DFT results

Formula & Space group & System & Method & Result \\
\hline
CGe5Si6 & P3m1 & (0001) in-plane biaxial strain of -0.8% & PET-OMat-S (machine-learned potential) & volume 19.7 Å³ per atom \\
BiFeLaO6Sc & R3 & - & PBEsol & largest spin moment on one atom 3.932 μB \\
S7SeW4 & P3m1 & (0001) in-plane biaxial strain of -1% & PBE+D3(BJ) & lattice constant a 3.137 Å; lattice constant c 24.51 Å; density 8.257 g/cm³; mean distance to the nearest neighbour 2.413 Å; shortest distance from W to its first shell of neighbours 2.397 Å; longest distance from W to its first shell of neighbours 2.520 Å \\
Fe2Ni9Pt & P4/mmm & (100) in-plane biaxial strain of +1.5% & PBEsol & lattice constant c 10.69 Å; density 10.43 g/cm³; mean distance to the nearest neighbour 2.453 Å; shortest distance from Ni to its first shell of neighbours 2.429 Å; longest distance from Ni to its first shell of neighbours 2.606 Å; strain normal to the (100) plane -1.801 % \\
BePbS2 & R3m & - & LDA & density 5.451 g/cm³; mean distance to the nearest neighbour 2.270 Å; lattice constant a 3.589 Å; lattice constant c 22.96 Å; mean distance from the Be site to its 4 nearest neighbours 2.143 Å \\
CaPbTi2O6 & P4/mmm & - & PBEsol & lattice constant a 5.494 Å; lattice constant c 3.882 Å; density 6.222 g/cm³; mean distance to the nearest neighbour 2.100 Å \\
CoNi4Si10 & Immm & (010) in-plane biaxial strain of -1% & PBEsol & lattice constant a 3.759 Å; lattice constant b 5.421 Å; lattice constant c 18.77 Å; density 4.989 g/cm³; mean distance to the nearest neighbour 2.300 Å; shortest distance from Si to its first shell of neighbours 2.287 Å \\
Hg3Mg2O5 & Imm2 & - & r2SCAN & volume 14.7 Å³ per atom \\
Si4TiW2Zr & Pm & (001) in-plane biaxial strain of -0.75% & PBEsol & density of states within about 0.2 eV of the Fermi level 0.661 states/eV per atom \\
HfN2Ru & P-6m2 & - & PBE & density 11.57 g/cm³; mean distance to the nearest neighbour 2.226 Å; lattice constant a 3.128 Å; lattice constant c 5.211 Å; mean distance from the Ru site to its 6 nearest neighbours 2.224 Å \\
HfSi2Ti & P21/m & - & PBEsol & lattice constant a 5.098 Å; lattice constant b 3.685 Å; lattice constant c 6.674 Å; density 7.486 g/cm³; mean distance to the nearest neighbour 2.516 Å; β of the conventional cell 91.03 ° \\
Cu3TaP2Cl2 & Fmm2 & at 3 GPa & PBE & lattice constant a 7.204 Å; lattice constant b 8.347 Å; lattice constant c 10.51 Å; density 5.300 g/cm³; mean distance to the nearest neighbour 2.260 Å; mean distance from the Ta site to its 2 nearest neighbours 2.312 Å \\